DFT (r2SCAN) gives KSmSe2 (R-3m) (at 1.5 GPa) (remark: without LO-TO splitting) a top zone-centre optical mode of 164 cm⁻¹. hybrid DFT (HSE06) predicts that TaB (Cmcm) (+1.6% biaxial strain in the (001) plane) (remark: without LO-TO splitting) has a top zone-centre optical mode of 636 cm⁻¹. PET-OMAD-S (machine-learned potential) predicts that LiCu2Ge (Fm-3m) (remark: without LO-TO splitting) has a top zone-centre optical mode of 405 cm⁻¹. DFT-PBEsol gives GaAl3N4 (Amm2) (-1.5% biaxial strain in the (001) plane) (remark: without LO-TO splitting) a top zone-centre optical mode of 729 cm⁻¹. MACE-MPA-0 (machine-learned potential) gives Sn3Ge5 (Cm) ((001)-plane biaxial strain: +3%) (remark: without LO-TO splitting) a top zone-centre optical mode of 213 cm⁻¹. DFT (r2SCAN) gives MgYScPt2 (I-4m2) (remark: without LO-TO splitting) a top zone-centre optical mode of 345 cm⁻¹. MACE-MPA-0+D3(BJ) (machine-learned potential) gives AsTaO4 (I41/a) (remark: without LO-TO splitting) a top zone-centre optical mode of 669 cm⁻¹. DFT (r2SCAN) predicts that BeZn3Se2STe (Cm) (remark: without LO-TO splitting) has a top zone-centre optical mode of 470 cm⁻¹. GFN1-xTB (tight binding) predicts that AgCu2I4 (P-42m) ((001)-plane biaxial strain: -1.2%) (remark: without LO-TO splitting) has a top zone-centre optical mode of 194 cm⁻¹. hybrid DFT (HSE06) gives Cd2AsI (I-42d) (remark: without LO-TO splitting) a top zone-centre optical mode of 245 cm⁻¹. DFT-PBEsol predicts that In2LuAlS6 (R3) (remark: without LO-TO splitting) has a top zone-centre optical mode of 343 cm⁻¹. DFT (r2SCAN) gives CdB2PbO6 (R-3) ((10-10) plane strained biaxially by +2.4%, remaining dimensions unchanged) (remark: without LO-TO splitting) a top zone-centre optical mode of 1193 cm⁻¹.